{"compound": "α-cristobalite SiO2(101) surface with 4.9 single silanol groups per nm²", "system": "C atom (in C5H14OSbSiTe; bonded to 3 H and Si; one of 3 alike) of the adsorbed product of the step O-Sb(OEt)2* + Te(SiMe3)2 → O-Sb(OEt)(Te(SiMe3))* + SiMe3(OEt) (earlier: Sb(OEt)3 binds at O-H and loses OEt as EtOH), at a coverage of 0.61/nm²", "method": "r²SCAN ΔSCF on r²SCAN+rVV10 geometries", "remark": "not checked against measurements; the product may have lower forms", "initial-state part of the C 1s shift (relative to C bonded to 3 H and Si in gaseous Te(SiMe3)2) [eV]": 0.49}
{"compound": "(111)-oriented SrZrO3/BaZrO3 perovskite superlattice", "system": "cation planes alternating 3 then 1, stress-free, P21, a ≤ b ≤ c in pseudocubic axes, single domain at 0 K, constant-strain (clamped)", "method": "r²SCAN+rVV10 with PBEsol's Born charges and ε∞", "remark": "not checked against measurements; the cell is polar, so this may be a frozen ferroelectric's response", "minimum eigenvalue of the total (electronic + ionic) dielectric tensor": 32.8, "intermediate principal component of the diagonalized static dielectric tensor": 37.6, "ε_static (largest eigenvalue)": 40.0}